DFT results

Calculations on a Si vacancy with added 4 H near the interface of pseudomorphic Si0.75Ge0.25 on Si(001) (distance from interface 1 into the Si₀.₇₅Ge₀.₂₅: 3.4 Å) with r²SCAN (remark: one site in one model; not checked against measurements) yield an Eb(4 H), free-atom reference, positive if bound, EF = E_VBM + Eg/2 of Si₀.₇₅Ge₀.₂₅ of 11.72 eV and a binding energy relative to 4 atomic H (positive if bound), EF = E_VBM + Eg of Si₀.₇₅Ge₀.₂₅ of 11.15 eV.

Calculations on a Si vacancy containing 4 H atoms close to the interface between Si₄O₅N₂ and the underlying Si(001) (1.0 Å from interface 1 on the Si side) with HSE06 (remark: one site in one model; its rebonding leaves an atom further out short of a bond; not checked against measurements) yield a −ΔE for the capture of 4 free H atoms, with q = +2 before and after capture of 11.11 eV.